Task: estimate the r²SCAN+rVV10 result for WF6 adsorbed on a-HfO$_2$ (6.7 OH/nm²) (supercell area of 1.19 nm²) (remark: includes a rearrangement of the surface; one patch of a glass that a learned potential made).
Answer: nearest-neighbour distance from the molecule's W to surface O 1.77 Å, nearest-neighbour distance from the molecule's F to surface Hf 2.14 Å, nearest-neighbour distance from the molecule's F to surface H 1.88 Å, largest relative W–F bond length change (elongation) in the adsorbed molecule 15 % and total Bader charge of the adsorbed molecule -0.60 e